Formula	Space group	Theory	Result
K2EuWO4(PO4)	Ibca	r²SCAN	Vzz(P) 1.58 ×10²¹ V/m²; η of the EFG at P 0.02
orthorhombic ScHf₃Ir₂	Pmc2₁	r²SCAN	Vzz(Sc) -1.40 ×10²¹ V/m²; η of the EFG at Sc 0.25; Sc quadrupolar coupling magnitude 7.45 MHz; highest ν_NQR(Sc) 1.59 MHz
CaMgRu2Ge2	P4mm	r²SCAN	Vzz(Ca) -2.09 ×10²¹ V/m²; η of the EFG at Ca 0.00; Ca quadrupolar coupling magnitude 2.06 MHz; highest ν_NQR(Ca) 0.441 MHz; Vzz(Mg) -0.95 ×10²¹ V/m²; η of the EFG at Mg 0.00
rhombohedral Ag₆Zn₂Ga₃	R-3m	r²SCAN	Vzz(Zn) -2.93 ×10²¹ V/m²; η of the EFG at Zn 0.00; Zn quadrupolar coupling magnitude 8.63 MHz; highest ν_NQR(Zn) 2.59 MHz
SrYAg10	Pmmm	r²SCAN	Vzz(Sr) 4.70 ×10²¹ V/m²; η of the EFG at Sr 0.09; Sr quadrupolar coupling magnitude 34.7 MHz; highest ν_NQR(Sr) 5.78 MHz; Vzz(Y) 6.42 ×10²¹ V/m²; η of the EFG at Y 0.22
monoclinic CuCrRuO₆	Cc	r²SCAN+U	Vzz(Cu) -16.8 ×10²¹ V/m²; η of the EFG at Cu 0.19; Cu quadrupolar coupling magnitude 89.5 MHz; highest ν_NQR(Cu) 45.0 MHz; Vzz(Cr) -3.52 ×10²¹ V/m²; η of the EFG at Cr 0.15
rhombohedral La₃Co₇Ni₂	R-3m	r²SCAN	Vzz(Ni) -2.32 ×10²¹ V/m²; η of the EFG at Ni 0.00; Ni quadrupolar coupling magnitude 9.09 MHz; highest ν_NQR(Ni) 4.55 MHz
trigonal RaSnTeO₆	P312	r²SCAN	Vzz(O) 10.3 ×10²¹ V/m²; η of the EFG at O 0.64; O quadrupolar coupling magnitude 6.39 MHz; highest ν_NQR(O) 1.80 MHz